DFT results

With r2SCAN+SOC, we obtain for titanium replacing zirconium (Ti_Zr) (site 1 of 2) in Zr4C2TeSe in #187 (1-in-16 replacement) a density of states N(E) averaged over approximately E_F ± 0.4 eV of 0.252 states/eV per atom.
Calculations on the (101) surface of intermetallic Ti4RhPd in #123 (11.6 Å thin film) with HSE06 yield a work function φ of 3.23 eV.
Calculations on In3Ga2AsNSb3 in #1 with r2SCAN yield a calculated energy gap of 0.00 eV.
With SevenNet-l3i5 (machine-learned potential), we obtain for Fe2CoPt in I-4m2 (remark: without LO-TO splitting) a highest optical phonon frequency at Γ of 234 cm-1.
Calculations on intermetallic InSn in #59 with r2SCAN yield a formation energy of 0.12 eV atom⁻¹.
Calculations on the (100) surface of Ca3PdZn8 in C2/m (4.4 Å film) with r2SCAN yield a calculated energy gap of 0.00 eV.
With HSE06, we obtain for a neutral antimony-on-indium antisite defect (Sb_In) (next to 4 Sb) in In3Al3PSb5 in #156 (36-atom supercell) a calculated ε(lowest unoccupied) − ε(highest occupied) of 0.000 eV, a net magnetic moment of the simulation cell (spin only) of 0.000 μB and a largest single-site spin moment (m_max) of 0.000 μB.
With LDA, we obtain for the (11-20) surface of CoPtNi3 in R3m (6.4 Å film) a work function φ of 4.63 eV.
With HSE12s+SOC, we obtain for the (10-10) surface of SrCa2Te3 (strontium calcium telluride) in #164 (11.8 Å thin film) a VBM depth below vacuum of 4.00 eV.
Calculations on the (100) surface of ordered Ge0.5Si0.5C in #40 (7.9 Å thin film) with r2SCAN yield a VBM depth below vacuum of 4.89 eV.
Calculations on a neutral phosphorus-on-indium antisite defect (P_In) (site 2 of 3) in ordered In0.875Ga0.125P in #42 (relative to the pure elements, supercell of 32 atoms) with SOGGA11 yield a ΔE_f of 2.20 eV.
With HISS, we obtain for the (100) surface of intermetallic SrMg4Ga2 in #65 (11.3 Å thin film) a density of states N(E) averaged over approximately E_F ± 0.2 eV of 0.446 states/eV per atom.
With HSE06, we obtain for phosphorus replacing oxygen (P_O) (site 2 of 3) in Sr3Hf2O7 (strontium hafnium oxide) in #68 (1-in-14 replacement) a calculated largest energy gap near the Fermi level of 3.805 eV and a calculated ε(lowest unoccupied) − ε(highest occupied) of 0.000 eV.
Calculations on arsenic replacing sulfur (As_S) (2-fold site) in sodium metathioborate in #167 (1-in-24 replacement) with SevenNet-l3i5 (machine-learned potential) yield a ΔE_sub of 1.96 eV.
Calculations on TaMo7Ga4C4 (tantalum molybdenum gallium carbide) in #12 (two dopants in close proximity) with HSE12s (remark: doubtful: it includes the strain energy of another functional's geometry) yield a pairwise interaction energy ΔE_int (positive = repulsive) of -0.016 eV.
Calculations on scandium replacing niobium (Sc_Nb) in intermetallic NbMo7 in #166 (1-in-4 replacement) with PET-OMAD-S (machine-learned potential) yield a ΔE_sub of 0.37 eV.